DFT results

Crystal & Case & Theory & Remark & ¹¹⁵In hyperfine tensor average (A$_{xx}$ + A$_{yy}$ + A$_{zz}$)/3 [MHz] & Principal ¹¹⁵In hyperfine coupling constant of least magnitude [MHz] & Second-strongest principal hyperfine coupling to the indium-115 nucleus [MHz] & ¹¹⁵In hyperfine interaction along the principal axis of strongest coupling [MHz] \\
\hline
low-density amorphous structure of InGaZnO$_4$ at 5.24 grams per cubic centimetre & In atom (neighbours O at 2.07, 2.13, 2.15, 2.16 and 2.21 Å; nearest metal Ga at 3.18 Å; 4.75 Å from the defect) at an O vacancy (charge +1; the missing O was bonded to 2 Ga and 1 Zn; nearest metals Ga at 1.8 Å, Ga at 1.8 Å, Zn at 2.1 Å, Zn at 2.9 Å and Zn at 3.6 Å) & LAK on r2SCAN geometries & not checked against measurements; a learned potential made the glass; the structure isn't a minimum in HSE06; the isotropic part lacks core polarization; this form is never the stable one in HSE06 & 56.2 & 54.8 & 55.0 & 58.6 \\